Computed values

1. (101) surface of α-cristobalite SiO₂ with 4.9 NH₂ groups per nm², loss peak (mostly the symmetric N-H stretch of weakly hydrogen-bonded NH2 bonded to Si) in the infrared difference spectrum (after less before, reacting groups only, field normal to the surface, 20 cm-1 line width) of the step N-H* + SiMe3(NMe2) → N-SiMe3* + HNMe2, cell area 1.6 nm²: r²SCAN+rVV10 (remark: such values missed their lab check in r2SCAN+rVV10; one of several forms of this termination; the product may have lower forms) harmonic wavenumber 3460 cm-1
2. otherwise H-terminated Si(110), band of the scissor of SiH2 bonded to Cl and Si (one mode per cell) at the reacting site before the step SiH2Cl* → SiH* + HCl(g) (at two bonded surface atoms (Si-SiH2Cl and Si-H)), cell area 1.3 nm²: r²SCAN+rVV10 harmonic wavenumber 926 cm-1, harmonic wavenumber with D in place of H 670 cm-1
3. β-Si₃N₄(0001) (NH₂: 6.0 nm⁻², NH: 6.0 nm⁻²), band of the symmetric N-H stretch of weakly hydrogen-bonded NH2 bonded to Si (3 modes per cell) at the reacting site before the step N-H* + HfCp(NMe2)3 → N-Hf(C5H5)(NMe2)2* + HNMe2, cell area 1.5 nm²: GGA-PBEsol (remark: such values missed their lab check in r2SCAN+rVV10) harmonic wavenumber (intensity-weighted mean) 3366 cm-1
4. hydroxylated α-Al2O3(0001), with 15.3 bridging OH per nm², band of the O-H stretch of hydrogen-bonded OH bonded to two Al (the 2nd highest in wavenumber of 3 such; one mode per cell) at the reacting site after the step O-H* + SiMe3Cl → O-SiMe3* + HCl, 1.4 nm² cell: r²SCAN+rVV10 (remark: such values missed their lab check in r2SCAN+rVV10; the product may have lower forms) harmonic wavenumber 3776 cm-1, harmonic wavenumber with D in place of H 2749 cm-1
5. m-HfO₂, complex of a substitutional C impurity at the O site and a substitutional Sr impurity at the Hf site, charge +2, at a 3-fold site of O, C1 symmetry, local vibrational mode: the 3rd highest of 3, mostly of atoms other than the defect's C: r2SCAN meta-GGA (remark: its lab check passed, but had no case like this; may lie within the host's longitudinal optical band) harmonic wavenumber 855 cm-1, harmonic wavenumber (¹³C in place of ¹²C at the defect's C) 851 cm-1